Computed values

TiWP2 [P-3m1] by hybrid DFT (HSE06) (remark: without LO-TO splitting) => highest optical phonon frequency at Γ 431 cm^-1
CdHg₄S₄Se [R3m] by Stillinger-Weber (force field) (remark: without LO-TO splitting) => highest optical phonon frequency at Γ 349 cm^-1
W₃VCN [Imm2], +3% biaxial strain in the (010) plane, other dimensions held by hybrid DFT (HSE06) => calculated band-gap energy 0.00 eV
Ge₅SSe₃Te [R3m] by PBE0-1/3 => atomic volume 23.9 Å³/atom
SrMgO₄ [C2] by DFT (PBEsol) => bulk modulus B 101 GPa
Au₂CuSn [R3m], -1.5% biaxial strain in the (10-10) plane by rev-vdW-DF2 (remark: doubtful) => elastic strain energy 1.723 meV atom⁻¹
2H-SiC [P6₃mc], +2.4% uniaxial strain along [1-100], other dimensions held by evGW0@r2SCAN => calculated band-gap energy 3.28 eV [lab value: unstrained SiC (2H, P63mc): band gap 3.2 eV]
BaLaIr2Ge6 [Amm2], on the lattice of BaSrIr2Ge6 by MACE-MPA-0 (machine-learned potential) => lowest Γ-point phonon frequency excluding acoustic modes (imaginary reported as negative) 63.91 cm^-1
B19 TiPd, +1.2% biaxial strain in the (100) plane by DFT-LDA (remark: without LO-TO splitting) => highest optical phonon frequency at Γ 252 cm^-1
MoPt2-type VPt₂ [Immm], -1% biaxial strain in the (001) plane by DFT (r2SCAN) (remark: without LO-TO splitting) => highest optical phonon frequency at Γ 243 cm^-1
K₂Na₂PbO₄ [C2/m] by DFT (r2SCAN) (remark: without LO-TO splitting) => highest optical phonon frequency at Γ 468 cm^-1
Cd₃Pt₆CoNi₂ [C2/m] by MACE-MPA-0 (machine-learned potential) => heat of formation -0.08 eV atom⁻¹
HfAu₄ [I4/m], +0.5% uniaxial strain along [001] by DFT (PBEsol) => DOS within ~0.2 eV of EF 0.291 states/eV per atom, elastic strain energy 0.062 meV atom⁻¹, applied uniaxial stress (σ > 0 for tension) 0.280 GPa
ZrPdNiGa [F4̄3m] by hybrid DFT (HSE06) => calculated band-gap energy 0.00 eV
TiWAl [I4mm] by DFT (PBEsol) => lowest Γ-point phonon frequency excluding acoustic modes (imaginary reported as negative) 200.4 cm^-1
Pb₄SSe₂Te [Cmmm] by DFT (PBEsol) => bulk modulus B 52 GPa
PbSi₄C₅ [I4̄m2] by DFT (PBEsol) (remark: doubtful) => static εr 12.6
In₂GaN₂As [P3m1] by MACE-MPA-0 (machine-learned potential) => stiffness matrix element C44 28.76 GPa, Poisson's ratio (Voigt–Reuss–Hill average) 0.329, Vickers hardness HV from an empirical formula 5.097 GPa, speed of sound (longitudinal, polycrystalline) 4.661 km s⁻¹, vt (polycrystal) 2.356 km s⁻¹, Debye temperature from elastic constants 298.4 K
BSi₂P [I4̄2d] by DFT (PBEsol) => bulk modulus B 124 GPa
lithium niobite (LiNbO₂), +1% uniaxial strain along [11-20] by DFT (r2SCAN) => isotropic average of the lattice thermal conductivity tensor at room temperature 20.02 W/m-K, 300 K lattice thermal conductivity (LTC) transverse to the c axis 27.65 W/m-K, c-axis phonon thermal conductivity κph at room temperature 4.751 W/m-K, average κL at room temperature (isotopically pure) 20.31 W/m-K
Rb₂Ca₂H₄ClF [I4/mmm] by HSE06+BSE => binding energy of the lowest Q = 0 exciton 0.934 eV, E_opt (first bright exciton) 3.306 eV, refractive index n at 589 nm with electron-hole interaction 1.866
BaCaIr₂Ge₆ [Amm2] by optPBE-vdW => DOS within ~0.2 eV of EF 0.404 states/eV per atom
Y₃InN [Pm3̄m] by AM05 => Poisson's ratio (Voigt–Reuss–Hill average) 0.198, speed of sound (longitudinal, polycrystalline) 5.509 km s⁻¹, vt (polycrystal) 3.379 km s⁻¹, Debye temperature from elastic constants 397.8 K
Ba2TiNbO6 [Fm-3m], at 2 GPa by PBEsol+DMFT => largest long-lived d-shell local moment in the paramagnetic state 0.148 Bohr magnetons, max. d-shell μ_inst 1.426 Bohr magnetons, quasiparticle mass enhancement 1/Z 1.250
Ti₂PdNi₃Al₂ [P4̄m2] by r2SCAN+rVV10 => heat of formation -0.65 eV atom⁻¹
Mg₂CdZnTe₄ [P4̄m2], at 6 GPa by DFT (PBEsol) => mean electronic dielectric constant ε∞ 7.096, static refractive index n(0) averaged over directions 2.664
Ta₂O₅ [Pmmn], +1.5% biaxial strain in the (001) plane by hybrid DFT (HSE06) => calculated band-gap energy 3.56 eV [lab value: unstrained Ta2O5 (phase not stated): band gap 4.2 eV (300 K)]
Hf₂Zr₂GeSi [C2] by SG4 => heat of formation -0.84 eV atom⁻¹
LaTi₂Zn₄ [I4/mmm] by DFT (r2SCAN) => ρph(300 K) in the ab plane 35.88 μΩ·cm, ρc (phonon-limited, 300 K) 17.33 μΩ·cm, electron-phonon coupling strength λ 0.298, mean free path le of conduction electrons at room temperature 5.690 nm
KLiMgO2 [C2/m] by DFT (r2SCAN) => heat of formation -2.13 eV atom⁻¹
Sn₃Si₂Ge [Cm] by HISS => mixing energy relative to SnGe and SnSi in the Imm2 structure 11.24 meV atom⁻¹
TiCu₂Pt [P4mm] by DFT (PBEsol) (remark: without LO-TO splitting) => highest optical phonon frequency at Γ 251 cm^-1